Computed values

crystal; symmetry; system; method; remark; result
Ti4Fe3RuAl8; P-43m; -; HSE06 hybrid DFT; -; formation energy referenced to the F-43m phases of TiRuAl2 and TiFeAl2 1.299 meV atom⁻¹
Nb5Ni; Cmmm; (100) surface, 9.1 Å film; GGA-PBEsol; -; density of states within about 0.2 eV of the Fermi energy 1.189 states/eV per atom
Sr2PdAl(11-20) slab; R3m, rhombohedral; 4.4 Å thick film; r2SCAN meta-GGA; -; surface formation energy 0.61 J/m²
Ni2Sn3; R-3c, rhombohedral; -; GGA-PBEsol; -; lowest q = 0 optical phonon frequency ν_opt (minus sign if imaginary) 40.03 1/cm
Hf2S2SeTe; P1, triclinic; substitutional phosphorus on the sulfur site (P_S) (site 2 of 4), 1 out of 8; DFT-LDA; doubtful: it includes the strain energy of another functional's geometry; substitutional energy 2.26 eV
ScCo4Sb2(100) slab; P42/mnm, tetragonal; 3.6 Å thick film; r2SCAN meta-GGA; -; surface formation energy 1.19 J/m²
Y4AlCl5; C2/m, monoclinic; -; HSE06 hybrid DFT; -; computed energy gap 0.00 eV
KGaSe2; C2/c; -; SCAN+rVV10; doubtful: it includes the strain energy of another functional's geometry; E_f -1.02 eV/atom
MgHgZn6SeSTe6; Cm; -; GGA-PBEsol; -; electron effective mass m* 0.10 mₑ
CoOsF6; R-3, rhombohedral; substitutional gold on the cobalt site (Au_Co), 1 out of 4; r²SCANh; -; "computed widest gap in the density of states around E_F 0.940 eV; computed gap between the highest occupied and lowest unoccupied levels 0.174 eV; M_tot per cell 18 Bohr magnetons; largest on-site spin moment 2.751 Bohr magnetons"
TiNi2Cu; P4/mmm, tetragonal; neutral nickel antisite on the copper site (Ni_Cu), vs. pure elements, 32 atoms/cell; optB86b-vdW; doubtful: it includes the strain energy of another functional's geometry; E_form -0.14 eV
K2Pt; Fm-3m, cubic; -; SCAN; doubtful: it includes the strain energy of another functional's geometry; E_f -0.04 eV/atom
Nb2Ga3Al3; P-4m2; Zr substituting for Nb, 1 in 8; PET-MAD-S 1.6 (machine-learned potential); -; substitutional energy -0.31 eV
Sc4SeS3; Pm-3m; Hf substituting for Sc (next to 6 S), 1 in 16; GGA-PBEsol; doubtful; substitutional energy 1.37 eV
Ca3InO; Pm-3m; Hf substituting for Ca, 1 in 21; r2SCAN meta-GGA; -; substitutional energy 0.71 eV
kotulskite (PdTe); P63/mmc; -; r2SCAN meta-GGA; -; "density of states within about 0.2 eV of the Fermi energy 0.517 states/eV per atom; average Fermi velocity 5.781 10⁵ m/s"